diiron boride [No. 140], spins 120° spiral
functional: r2SCAN
remark: doubtful
ΔE vs. the FM-start solution: 268.7 meV per Fe atom

Pt2FeNi2Si2 [C2/m], spins up-up-down
functional: LDA
remark: doubtful
ΔE vs. the FM-start solution: 17.43 meV per Fe atom

RbFeI3 [P63/mmc], spins up-down-up-down
functional: PBEsol
remark: doubtful
ΔE vs. the FM-start solution: 68.37 meV per Fe atom

Na2Fe2OSe2 [No. 139], spins 90° spiral
functional: LDA
remark: doubtful
ΔE vs. the FM-start solution: -2.931 meV per Fe atom

Zr2FeAl3 [No. 166], spins up-up-down-down
functional: r2SCAN
remark: doubtful
ΔE vs. the FM-start solution: 39.08 meV per Fe atom

ZrFeOs2B2 [No. 65], spins 120° spiral
functional: PBEsol
remark: doubtful
ΔE vs. the FM-start solution: 45.35 meV per Fe atom

FeNiAs [No. 189], spins up-up-down
functional: WC
remark: doubtful
ΔE vs. the FM-start solution: -11.21 meV per Fe atom

FeIr6Al [No. 123], spins up-up-down
functional: LDA
remark: doubtful
ΔE vs. the FM-start solution: -23.41 meV per Fe atom

FePdSb [P4/nmm], spins 90° spiral
functional: r2SCAN
remark: doubtful
ΔE vs. the FM-start solution: 151.9 meV per Fe atom

PdFe2Te4 [C2/m], spins up-down-up-down
functional: AM05
remark: doubtful
ΔE vs. the FM-start solution: 22.83 meV per Fe atom

FeCoC [P2/m], spins 90° spiral
functional: r2SCAN
remark: doubtful
ΔE vs. the FM-start solution: 43.01 meV per Fe atom

FeIr2 [No. 164], spins up-up-down
functional: LDA
remark: doubtful
ΔE vs. the FM-start solution: -32.41 meV per Fe atom